Calculated properties

At the r²SCAN level, a neutral Y vacancy (next to 3 Sb and 3 Te) in Y8Sb3PTe4 (R-3m) (32-atom cell, from the pure elements) shows a ΔEf of 1.86 eV.
At the HSE06 level, a neutral vacant indium site (Vac_In) (site 2 of 3) in ordered In0.75Ga0.25As (P3m1, trigonal) (supercell size: 32 atoms, reference: pure elements) (remark: doubtful: it includes the strain energy of another functional's geometry) shows a ΔEf of 4.21 eV.
At the PBEsol level, a neutral vacant oxygen site (Vac_O) (next to 1 Mg, 2 Sn and 1 Zn) in Mg2O4SnZn (Pm, monoclinic) (supercell size: 32 atoms, reference: pure elements) shows a ΔEf of 3.84 eV.
According to LDA, a neutral S vacancy (site 4 of 7) in TaW3S7Te (P1) (24-atom cell, from the pure elements) (remark: doubtful: it includes the strain energy of another functional's geometry) has a ΔEf of 3.58 eV.
At the PBEsol level, a neutral vacant sulfur site (Vac_S) in BrLuS (Pmmn, orthorhombic) (supercell size: 24 atoms, reference: pure elements) (remark: doubtful: it includes the strain energy of another functional's geometry) shows a ΔEf of 4.86 eV.
According to HSE06, a neutral vacant vanadium site (Va_V) (6-fold site) in C2SiV3 (P6_3/mmc, hexagonal) (supercell size: 48 atoms, reference: pure elements) (remark: doubtful: it includes the strain energy of another functional's geometry) has a ΔEf of 4.90 eV.
According to MACE-MPA-0 (machine-learned potential), neutral antisite calcium on the tantalum sublattice (Ca_Ta) (site 2 of 2) in Ca3O6Ta (R-3, rhombohedral) (supercell size: 40 atoms, reference: pure elements) has a ΔEf of 9.19 eV.
At the PBEsol level, a neutral vacant potassium site (Vac_K) in Cl2I2K2Mg (I4/mmm, tetragonal) (supercell size: 35 atoms, reference: pure elements) shows a ΔEf of 4.35 eV.
According to r2SCAN+rVV10, a neutral vacant copper site (Vac_Cu) in BaCuSr2 (R3m, rhombohedral) (supercell size: 28 atoms, reference: pure elements) has a ΔEf of -0.46 eV.
At the PBEsol level, a neutral vacant mercury site (Vac_Hg) (next to 1 S and 3 Te) in Hg2STe5Zn4 (Cm, monoclinic) (supercell size: 36 atoms, reference: pure elements) shows a ΔEf of 1.53 eV.
According to r²SCAN, a neutral vacant nickel site (Vac_Ni) (site 1 of 3) in As3CuNi4Y2 (P-4m2, tetragonal) (supercell size: 30 atoms, reference: pure elements) has a ΔEf of 0.49 eV.
According to SevenNet-l3i5 (machine-learned potential), neutral antisite ruthenium on the cobalt sublattice (Ru_Co) (site 2 of 2) in Co3MoRu4 (Cmm2, orthorhombic) (supercell size: 32 atoms, reference: pure elements) has a ΔEf of -0.05 eV.